DFT results

the aqueous conversion of [Al(C2H3O2)(OH)(H2O)4]⁺ (octahedral, singlet, ligand bound by 1 carboxyl O) to [Al(C2H3O2)(OH)(H2O)3]⁺ (octahedral, singlet, ligand bound by 2 carboxyl O), balanced by liquid water; ligand, in any protonation state: acetate; ωB97M-V/SMD//B3LYP-D4 with no outer waters (remark: not checked against measurements); standard ΔG at 25 °C: 0.9 kJ/mol
gaseous Sn(OH)(Me-amd), name: (N,N'-dimethylacetamidinato)(hydroxo)tin; ωB97M-V//ωB97X-D3(BJ); Sn 5p component of the MO hosting the attached electron after anion rearrangement: 90 %; O 2p component of the MO hosting the attached electron after anion rearrangement: 4 %; rms radius of the added electron's orbital after rearrangement of the anion: 2.2 Å